DFT results

ordinary Si–O bond near the interface between the SiO2 film and the polar surfaces of 4H-SiC (model no. 3), 0.2 Å into the amorphous SiO2 from interface 1, the Si face, (0001), of 4H-SiC against SiO2, total charge 0, reaction: Si-O + H2 → Si-H + H-O
functional: HSE06 hybrid DFT
remark: one path at one site in one model; not checked against measurements
E_a,fwd: 2.02 eV
activation energy for the reverse reaction, E_a,r: 1.92 eV
reaction energy, ΔE: 0.11 eV

Si dangling bond back-bonded to two O atoms and one Si atom near the SiO2/Si0.75Ge0.25(110) interface (Si0.75Ge0.25 strained to Si), 1.4 Å into the amorphous SiO2 from interface 1, total charge 0, reaction: Si-F + H2O → Si-OH + HF
functional: RPBE
remark: one path at one site in one model; an end point may not be fully relaxed; more than one step, with one saddle converged; the reactants have a lower arrangement; not checked against measurements
E_a,fwd: 0.48 eV

a Ge dangling bond (backed by two Ge and one Si) near the interface of SiO2 on relaxed Si0.25Ge0.75(001), 0.5 Å into the Si0.25Ge0.75 from interface 2, total charge 0, reaction: Ge-H + H′2 → Ge-H′ + HH′
functional: HISS
remark: one path at one site in one model; the same calculation in HSE06 missed its lab check
E_a,fwd: 3.18 eV
activation energy for the reverse reaction, E_a,r: 2.52 eV
reaction energy, ΔE: 0.65 eV

O dangling bond with one Si backbond close to the interface of SiO2 on Si(110), 5.7 Å into the amorphous SiO2 from interface 1, total charge 0, reaction: O-H + H′2 → O-H′ + HH′
functional: r2SCAN meta-GGA
remark: one path at one site in one model; the same calculation in HSE06 missed its lab check
E_a,fwd: 2.73 eV
activation energy for the reverse reaction, E_a,r: 2.73 eV
reaction energy, ΔE: 0.00 eV

near-interface Si dangling bond with three O back-bonds at SiO2/Si-strained Si0.5Ge0.5(001), 3.6 Å into the amorphous SiO2 from interface 2, total charge 0, reaction: Si-H + HF → Si-F + H2
functional: r²SCAN+rVV10
remark: one path at one site in one model; the reactants have a lower arrangement; not checked against measurements
E_a,fwd: 1.17 eV
reaction energy, ΔE: -1.44 eV

V_O near the SiO2/GaN(1-100) interface, 0.7 Å into the amorphous SiO2 from interface 1, total charge 0, reaction: the O vacancy + H2 → 2 H on its cations
functional: r²SCAN+rVV10
remark: one path at one site in one model; an end point may not be fully relaxed; more than one step, with one saddle converged; not checked against measurements
E_a,fwd: 1.68 eV